DFT results

MnFe2 (P-3m1), -1.5% biaxial strain in the (0001) plane
functional: PBE
remark: doubtful
strain energy: 7.654 meV per atom

Ta2NbC3 (P-6m2), -1% [0001] uniaxial strain
functional: PBEsol
remark: doubtful: the k-mesh, or the interpolation on it, may be too coarse
strain energy: 2.214 meV per atom
σ_uniaxial (tensile > 0): -6.572 GPa